| compound | case | functional | average bond length for the stretching mode [Å] | longitudinal Cartesian force constant between the bonded atoms [eV/Å²] | hydrogen-to-oxygen distance in the hydrogen bond [Å] |
|---|---|---|---|---|---|
| α-cristobalite SiO₂(101) surface with 4.9 single silanol groups per nm² | band of the O-H stretch of weakly hydrogen-bonded OH bonded to Si (the lower in wavenumber of 2 such; one mode per cell) at the reacting site before the step Al-O-H* + HfCl4 → Al-O-HfCl3* + HCl (earlier: AlMe3 monomer binds at O-H and loses Me as CH4, then H2O replaces the grafted group's Me with OH, releasing CH4 (twice)), 1.6 nm² surface cell | r2SCAN+rVV10 | 0.968 | 47.3 | 2.36 |